Computed values

## bare GaN(0001)-2×2 surface with Ga adatoms, neutral P atom on N's site, surface cell area 1.05 nm²
r²SCAN+rVV10 results
remark: includes a rearrangement of the surface
Bader charge of the P atom (in the fourth atomic layer): -1.16 e

## clean W(110) surface, reaction [C4H10N]* + HfCp(NMe2)3 → NMe2* + [C4H10N]Hf(C5H5)(NMe2)2 (HfCp(NMe2)3 = (cyclopentadienyl)tris(dimethylamido)hafnium) at a full inhibitor layer of butylamine (bound by BuNH2 → C4H10N* + ½ H2; 6.1 per nm²), less one molecule per cell,, 1.48 nm² supercell, gas pressure 10 Pa
transition-state theory on r²SCAN+rVV10 results
remark: not checked against measurements; from a constrained structure, not a true saddle; the final products' energy is unknown; with estimated vibrations
log10 of the net rate per site in s⁻¹ at 150 °C, ignoring competing reactions: -90.3
log10 of the net rate per site in s⁻¹ at 250 °C, ignoring competing reactions: -74.4
log10 of the net rate per site in s⁻¹ at 350 °C, ignoring competing reactions: -63.6

## amorphous In-Ga oxide (In:Ga = 1:1), In atom (bonded to 5 O; 3.43 Å from the defect) at an O vacancy (charge +2; the missing O was bonded to 2 In and 1 Ga; nearest metals Ga at 2.5 Å, In at 2.5 Å, In at 2.6 Å, Ga at 2.7 Å and In at 3.4 Å)
r²SCAN results
remark: such values missed their lab check, which had only other elements; a learned potential made the glass
nuclear quadrupole interaction constant C_Q(¹¹⁵In): 205 MHz
EFG asymmetry parameter η: 0.19

## low-density amorphous structure of InGaZnO4 at 4.75 grams per cubic centimetre, O atom (bonded to 2 In, 1 Ga and 1 Zn; 2.77 Å from the defect) at an O vacancy holding two H (charge +2; as one H on metal and a hydroxyl; the missing O was bonded to 1 In and 3 Zn; nearest metals Zn at 1.9 Å, In at 1.9 Å, Zn at 2.0 Å, Zn at 3.1 Å and Zn at 3.2 Å)
HSE06 on r²SCAN geometries results
remark: such values missed their lab check; a learned potential made the glass
¹⁷O C_Q: 3.71 MHz

## F-terminated amorphous Al2O3 (7.2 F nm⁻²), surface Al atom (bonded to 4 O and F, and to O of the adsorbate; 1.7 Å below the adsorbate-free surface's top heavy atom) beside intact adsorbed HCOOH, coverage 0.90 × 10¹⁴ cm⁻²
HSE06 ΔSCF on r²SCAN+rVV10 geometries results
remark: its lab check passed, but had no case like this; one small patch, and a learned potential made the glass; the surface is metastable, as it has a lower form; its calibration, in a metal, may not carry over
Al 2p3/2 binding energy (referenced to the vacuum level of the adsorbate-free surface, calibrated to one measured line): 81.95 eV

## freestanding (111)-oriented Hf0.5Zr0.5O2 thin film 5 cation layers thick, cut from the ferroelectric orthorhombic Pca2_1 phase, polar axis along [001], Hf and Zr ordered in alternate layers, 1×2 supercell, OH⁻ and H⁺ adsorbed on the positive and negative faces respectively, 3 of each per 91 Å²
PBEsol on r²SCAN+rVV10 geometries results
remark: not checked against measurements
ΔE_bulk of the parent phase relative to the m-phase (P21/c): 55.2 meV per cation

## dangling bond on an N atom bonded to two Ga and one Al, near Si3N4/polar-Al0.25Ga0.75N interfaces, 1.0 Å into the Al0.25Ga0.75N from interface 2, the N face, (000-1), of Al0.25Ga0.75N against Si3N4, total charge +1, reaction: N-H + H on an anion → bare N + H2
HISS results
remark: one path at one site in one model; the bonds that change differ from those named; the end was held apart, and is no minimum; the H2 is bound to the site; the path dips below its start; a lower spin state wasn't relaxed; not checked against measurements
energy difference between final and initial states, E_f − Ei: 5.09 eV

## TiO2 (rutile, P4₂/mnm, clean (110) surface), ligand transfer O* + NbF5 → O-NbF4* + F*, which hands F to a top Ti atom (originally bonded to 5 O), surface unit cell of 1.15 nm²
ωB97M-V//r²SCAN+rVV10 results
remark: not checked against measurements; a higher saddle may lie on the way; sensitive to the slab's thickness
forward activation barrier starting from the adsorbed reactant: 0.01 eV
energy of the TS referenced to the separated reactants: -2.04 eV
reverse activation barrier, Ea,rev: 0.11 eV
maximum energy climb along the reaction path, from any state to a later one: 0.01 eV